Calculated properties

Crystal, Symmetry, System, Method, Remark, "Seebeck coefficient (1e+18 cm⁻³ doping, 900 K) [μV K⁻¹]", "Seebeck coefficient (1e+19 cm⁻³ doping, 900 K) [μV K⁻¹]", "Seebeck coefficient (1e+20 cm⁻³ doping, 900 K) [μV K⁻¹]", "Seebeck coefficient (1e+21 cm⁻³ doping, 900 K) [μV K⁻¹]"
tetragonal SiO2, #122, valence-band holes, r²SCAN + spin-orbit coupling, -, 896, 698, 500, 304
Pb2ZrTiO6, R3m, holes, r²SCAN + spin-orbit coupling, -, 708, 510, 313, 134
orthorhombic LaMg2NbN4, #31, valence-band holes, r²SCAN + spin-orbit coupling, -, 797, 599, 401, 211
orthorhombic In4SeS5, #59, valence-band holes, HSE06 + spin-orbit coupling, -, 712, 519, 323, 147
rhombohedral Li8PbO6, #148, conduction electrons, HSE06 + spin-orbit coupling, -, -596, -398, -209, -67
Ti2O(PO4)2, P-1, electrons, HSE06 + spin-orbit coupling, "The electrons are so heavy that they may hop rather than move in bands, which the calculation assumes", -886, -687, -489, -292
L12 Pd3Sn, Pm-3m, electrons, r²SCAN + spin-orbit coupling, "The undoped crystal's own electrons and holes change the coefficient by 10 μV/K or more up to 10²¹ per cm³ at 300 K, up to 10²¹ at 600 K and up to 10²¹ at 900 K, and the second set's often at heavier doping and lower temperature too. Those values, of which some even have their sign reversed, hang on the overlap, and on giving electrons and holes the same relaxation time", 61, 61, 58, -1
SrY2O4, Pnma, holes, HSE06 + spin-orbit coupling, -, 803, 605, 408, 217